ordered Zr0.5Ti0.5PdSi (No. 160) | AM05 | harmonic average of the effective mass of holes over crystal directions 0.760 m₀
KLuO2 (No. 194) | r²SCAN | harmonic average of the effective mass of holes over crystal directions 1.292 m₀
36H-SiC, +4.5% shear deformation between [0001] and [11-20] | HSE (remark: doubtful: the result may have an error that comes from the set-up or the analysis) | harmonic average of the effective mass of holes over crystal directions 1.029 m₀ [measured: unstrained SiC (6H, P63mc): hole mass = 1 m_e]
PbI2, sheet, +0.5% biaxial strain in its plane | GGA-PBEsol | harmonic average of the effective mass of holes over crystal directions 1.165 m₀ | elastic strain energy 0.158 meV atom⁻¹ | avg. in-plane σ2D (tension > 0) 0.093 N/m
CsZnP (No. 187), [1-100] axis strained uniaxially by -2.4% | PBEsol+D3(BJ) | harmonic average of the effective mass of holes over crystal directions 0.264 m₀ | elastic strain energy 4.654 meV atom⁻¹ | σ_uniaxial (tensile > 0) -2.355 GPa
C4H5N2O3P (No. 14), at 2 GPa | AK13 (remark: doubtful) | harmonic average of the effective mass of holes over crystal directions 4.699 m₀
Rh4BiP3S4 (No. 1), P1 configuration, 42% heteroatomic pairs | LAK | harmonic average of the effective mass of holes over crystal directions 0.533 m₀
wolframite-type MgWO4, [100] axis strained uniaxially by -0.75% | mBJ | harmonic average of the effective mass of holes over crystal directions 3.140 m₀